Compound, Space group, Case, Theory, Remark, Result
Mn2In3, "P4/m, #83", -, HSE06 hybrid DFT, not the ground state, theoretical band gap 0.0 eV
CaMgMo2O8, "P2, #3", -, HSE06 hybrid DFT, -, theoretical band gap 4.1 eV
CoBiS2, "C2/m, #12", -, r2SCAN meta-GGA, -, Debye temperature (elastic) 260.1 K
MgScIrPt, "P4mm, #99", "point defect Cd_Mg, substitution level 1/8", HSE06 hybrid DFT, -, D(E) averaged from about 0.4 eV below to about 0.4 eV above EF 0.187 states/eV per atom